Calculations on the (1 1 0) facet of elemental silicon (9.7 Å film, hydrogen-capped) with PBE yield a slab thickness between the outermost non-H nuclei of 7.697 angstrom and a d_min (non-H atoms only) of 2.356 angstrom.
Calculations on the (0 0 1) facet of ordered Si0.5Sn0.5 in Pmma (12.2 Å film, hydrogen-capped) with r2SCAN yield a slab thickness between the outermost non-H nuclei of 10.27 angstrom and a d_min (non-H atoms only) of 2.443 angstrom.